Calculated properties

Formula	Symmetry	System	Theory	Remark	Result
rhombohedral ZnCrTe2	R-3m	-	DFT (PBEsol)	not the ground state	density of states within about 0.2 eV of the Fermi level 0.451 states/eV per atom; mean Fermi velocity 4.363 10⁵ m/s; spin polarisation near the Fermi level 7.56 %; largest spin moment on one atom 3.206 μB
hexagonal Co3Ti3Ge2Si	P-62m	-4.5% biaxial strain in the (0001) plane, other dimensions held	DFT (PBEsol)	-	density of states within about 0.2 eV of the Fermi level 0.625 states/eV per atom; largest spin moment on one atom 0.000 μB; mean in-plane stress, positive in tension -24.57 GPa
monoclinic Ni4LaCsAs4	C2/m	-	DFT (PBE)	-	density of states within about 0.2 eV of the Fermi level 0.724 states/eV per atom
orthorhombic NiPt2Pd	Pmmm	on the lattice of CoPt2Ni	DFT (PBE)	-	density of states within about 0.2 eV of the Fermi level 1.566 states/eV per atom; mean Fermi velocity 2.774 10⁵ m/s; spin polarisation near the Fermi level -25.56 %; largest spin moment on one atom 0.684 μB
orthorhombic In3Au	Immm	on the lattice of CuIn3	DFT-LDA	-	density of states within about 0.2 eV of the Fermi level 0.346 states/eV per atom
tetragonal HgMnBa2S4	P4/mmm	+4.5% shear strain between [100] and [001]	DFT (PBE)	-	density of states within about 0.2 eV of the Fermi level 0.241 states/eV per atom; spin polarisation near the Fermi level -71.45 %; largest spin moment on one atom 3.657 μB; energy relative to the unstrained cell 0.615 meV/atom; shear stress 0.151 GPa
monoclinic PtWS4	P2/m	at 1 GPa	DFT (r2SCAN)	-	density of states within about 0.2 eV of the Fermi level 0.426 states/eV per atom
tetragonal tungsten disilicide	I4/mmm	-	DFT (PBEsol)	-	density of states within about 0.2 eV of the Fermi level 0.089 states/eV per atom
YCu	Pm-3m	-	DFT (r2SCAN)	-	density of states within about 0.2 eV of the Fermi level 0.541 states/eV per atom; mean Fermi velocity 6.389 10⁵ m/s
CdMnBi2	P4/nmm	-	DFT (PBE)	-	density of states within about 0.2 eV of the Fermi level 0.623 states/eV per atom; largest spin moment on one atom 3.704 μB
monoclinic Ni2Pt2GeSi3	Pm	+1.5% uniaxial strain along [100]	DFT-LDA	-	density of states within about 0.2 eV of the Fermi level 0.262 states/eV per atom
trigonal Bi2SnInCu2Pd2	P3m1	+3.38% shear strain between [1-100] and [0001]	WC	-	density of states within about 0.2 eV of the Fermi level 0.362 states/eV per atom
trigonal InBNAs	P3m1	-	r2SCAN+rVV10	doubtful	density of states within about 0.2 eV of the Fermi level 0.295 states/eV per atom; mean Fermi velocity 8.307 10⁵ m/s
rhombohedral Ni2ZrSrSb2	R3m	-	MS2	-	density of states within about 0.2 eV of the Fermi level 0.212 states/eV per atom
cubic GaFe3O	Pm-3m	-	WC	-	density of states within about 0.2 eV of the Fermi level 0.790 states/eV per atom; spin polarisation near the Fermi level -58.77 %; largest spin moment on one atom 1.744 μB
orthorhombic ordered RuCl1.5Br1.5	Amm2	+2.4% biaxial strain in the (001) plane	DFT (PBE)	-	density of states within about 0.2 eV of the Fermi level 0.848 states/eV per atom
monoclinic Pd3PtGe2Si2	Pm	-	revTPSS	-	density of states within about 0.2 eV of the Fermi level 0.247 states/eV per atom
CaAl2	I4/mmm	on the lattice of CaMg2	DFT (PBE)	-	density of states within about 0.2 eV of the Fermi level 0.489 states/eV per atom
orthorhombic CuCaOS	Pmmm	at 5 GPa	DFT (PBE)	doubtful	density of states within about 0.2 eV of the Fermi level 0.246 states/eV per atom
hexagonal molybdenum mononitride	P6_3/mmc	-0.8% biaxial strain in the (0001) plane	DFT (PBE)	-	density of states within about 0.2 eV of the Fermi level 0.393 states/eV per atom; energy relative to the unstrained cell 3.005 meV/atom; mean in-plane stress, positive in tension -5.744 GPa
tetragonal Cd4SeSTe2	P4/mmm	-	r2SCAN+rVV10	doubtful	density of states within about 0.2 eV of the Fermi level 0.170 states/eV per atom
niobium	-	-	optB86b-vdW	-	density of states within about 0.2 eV of the Fermi level 1.540 states/eV per atom; mean Fermi velocity 5.533 10⁵ m/s
orthorhombic PbSnGe2	Pmm2	-0.8% biaxial strain in the (100) plane	DFT (PBE)	-	density of states within about 0.2 eV of the Fermi level 0.173 states/eV per atom
monoclinic ordered MnSi0.5Ge0.5	P2_1	+3.38% shear strain between [100] and [010]	DFT (r2SCAN)	-	density of states within about 0.2 eV of the Fermi level 0.300 states/eV per atom; spin polarisation near the Fermi level -46.89 %; largest spin moment on one atom 2.311 μB